Calculated properties

crystal & space group & method & calculated DD-RSH-CAM E_g(min. direct) − E_g(fundamental) [eV] \\
\hline
Cs2TiW3O12 & R-3m, no. 166 & DD-RSH-CAM with spin-orbit coupling & 0.08 \\